Computed values

compound, symmetry, theory, hole mass (harmonic mean over directions) [m_e]
BiScSb2Se6, "Cm, #8", SG4, 0.518